Hf4S3SeTe4 (Cm, No. 8) by HSE03 → calculated E_gap 0.0 eV
Cd2PbS3 (C2/c, No. 15), on the lattice of PbCd2Se3 by DFT (r2SCAN) → calculated E_gap 1.0 eV
Ge2Si3 (Imma, No. 74) by hybrid DFT (HSE06) → calculated E_gap 1.0 eV
As2Se2SnTe2 (I-4m2, No. 119) by hybrid DFT (HSE06) → calculated E_gap 0.0 eV